Simulation summary

## CsCl-type MgPd (Pm-3m), (001) in-plane biaxial strain of -1%
EAM (force field) results
strain-induced change in total energy: -0.387 meV/atom
half-trace of the in-plane stress tensor (compression negative): 0.358 GPa

## 6H-silicon carbide (P63mc), uniaxial [0001] strain of +0.8%
GFN1-xTB (tight binding) results
strain-induced change in total energy: 0.942 meV/atom
uniaxial stress σ (positive in tension): 3.332 GPa

## ordered AlAs0.5Sb0.5 (P-4m2), uniaxial [001] strain of -1.2%
PET-OMat-S (machine-learned potential) results
strain-induced change in total energy: 0.774 meV/atom
uniaxial stress σ (positive in tension): -0.732 GPa

## InP (indium phosphide), -1.5% strain along the [111] axis, no transverse cell relaxation
GFN1-xTB (tight binding) results
strain-induced change in total energy: 2.098 meV/atom
uniaxial stress σ (positive in tension): -1.705 GPa

## chalcopyrite-type LiPN2, uniaxial [100] strain of -1%
AM05 results
strain-induced change in total energy: 0.629 meV/atom
uniaxial stress σ (positive in tension): -1.884 GPa

## B2NP (P-4m2), -1% uniaxial strain along [001]
LDA results
strain-induced change in total energy: 1.238 meV/atom
uniaxial stress σ (positive in tension): -4.653 GPa

## hcp Ag (P63/mmc), +1% uniaxial strain along [1-100]
revPBE results
remark: doubtful
strain-induced change in total energy: 0.552 meV/atom

## zinc-blende GaAs (F-43m), -2% biaxial strain in the (001) plane
r²SCAN+D3(BJ) results
strain-induced change in total energy: 7.522 meV/atom
half-trace of the in-plane stress tensor (compression negative): -2.735 GPa